According to r2SCAN-D4/SMD//B3LYP-D4 with no outer waters, the reaction [Sn(OH)₆]²⁻ + C₆H₆O₂ ⇌ [Sn(C₆H₄O₂)(OH)₄]²⁻ + 2 H₂O in aqueous solution (ligand, in any protonation state: catecholate) (remark: not checked against measurements, and ωB97M-V/SMD's mean absolute error on binding constants is 9.3 log units) has a logarithm of the equilibrium constant (log_10 K) at 25 °C of 11.7. According to ωB97M-V/C-PCM//B3LYP-D4 with no outer waters, the complexation equilibrium VO₂(C₂H₄O₂)(H₂O)₃⁺ + C₂H₄O₂ = VO₂(C₂H₄O₂)₂(H₂O)₂⁺ + H₂O in aqueous medium (ligand, in any protonation state: acetate) (remark: not checked against measurements, and ωB97M-V/SMD's mean absolute error on binding constants is 9.3 log units) has a logarithm of the equilibrium constant (log_10 K) at 25 °C of -2.5. At the r2SCAN-D4/SMD//B3LYP-D4 with 12 explicit outer waters level, the formation of [Sn(C₂O₄)₂(H₂O)₂] from [Sn(C₂O₄)(OH)₂(H₂O)₂] and C₂H₂O₄ in aqueous solution with release of 2 H₂O (ligand, in any protonation state: oxalate) (remark: not checked against measurements, and ωB97M-V/SMD's mean absolute error on binding constants is 2.5 log units) shows a logarithm of the equilibrium constant (log_10 K) at 25 °C of 3.6. At the LC-ωPBE-D3(BJ)/SMD//B3LYP-D4 with no outer waters level, the formation of [Mo(C₂O₄)(OH)₂(H₂O)₂] from [Mo(OH)₄(H₂O)₂] and C₂H₂O₄ in aqueous solution with release of 2 H₂O (ligand, in any protonation state: oxalate) (remark: not checked against measurements, and ωB97M-V/SMD's mean absolute error on binding constants is 9.3 log units) shows a logarithm of the equilibrium constant (log_10 K) at 25 °C of 15.4. According to DLPNO-CCSD(T)/CBS//B3LYP-D4 plus ωB97M-V/SMD solvation with no outer waters, the aqueous ligand substitution [Pt(NH₃)(OH)₄(H₂O)] + NH₃ → [Pt(NH₃)₂(OH)₄] + H₂O (remark: not checked against measurements, and ωB97M-V/SMD's mean absolute error on binding constants is 9.3 log units) has a logarithm of the equilibrium constant (log_10 K) at 25 °C of 13.6. At the PBE0-D3(BJ)/SMD//B3LYP-D4 with 12 explicit outer waters level, the aqueous equilibrium [TeO(OH)5]⁻ + C4H6O6 ⇌ [Te(C4H3O6)(OH)4]⁻ + 2 H2O (ligand, in any protonation state: L-tartrate) (remark: not checked against measurements, and ωB97M-V/SMD's mean absolute error on binding constants is 2.5 log units) shows a logarithm of the equilibrium constant (log_10 K) at 25 °C of 7.3. At the PBE0-D3(BJ)/SMD//B3LYP-D4 with 12 explicit outer waters level, the aqueous ligand substitution [CrO₂(OH)₂] + C₆H₈O₇ → [CrO₂(C₆H₇O₇)(OH)] + H₂O (ligand, in any protonation state: citrate) (remark: not checked against measurements, and ωB97M-V/SMD's mean absolute error on binding constants is 2.5 log units; a species often fell apart among outer waters) shows a logarithm of the equilibrium constant (log_10 K) at 25 °C of -3.0.